Q: What does transition-state theory on rev-vdW-DF2 with r2SCAN+rVV10's prefactor give for a single Ge adatom on bare NiAl(110) (remark: the same calculation in r2SCAN+rVV10 missed its lab check on barriers)?
A: The rate constant k_hop(25 °C) per path, second easiest direction is 1200 s⁻¹, the rate constant k_hop(100 °C) per path, second easiest direction is 87000 s⁻¹, the rate constant k_hop(250 °C) per path, second easiest direction is 1.1e+07 s⁻¹ and the rate constant k_hop(400 °C) per path, second easiest direction is 1.7e+08 s⁻¹.